Calculated properties

Q: What does r2SCAN give for a neutral Zn vacancy in ZnTiN2 (I-42d) (40-atom cell)?
A: The mean outward shift of the defect site's first shell of neighbours is 0.161 Å and the largest shift of a host atom is 0.162 Å.

Task: estimate the r2SCAN+D4 result for the Ag(Zn) defect in ordered Hg₀.₈Zn₀.₂Se (I-4m2, tetragonal) (1 in every 5 substituted) (remark: doubtful).
Answer: net spin moment of the cell 0.001 μB and largest spin moment on one atom 0.000 μB